Computed values

- hydroxylated (101) face of α-cristobalite SiO2 with 4.9 OH nm⁻² present as single silanols, band of the twist of CH2 bonded to two C (mixed with the rock of CH2 bonded to C and N; the lower in wavenumber of 2 such; one mode per cell) at the reacting site after the step O-H* + SiMe3(NC4H8) → O-SiMe2(NC4H8)* + CH4, lateral cell size 1.6 nm²: r2SCAN+rVV10 (remark: the product may have lower forms) share of the named motion in the band 34 %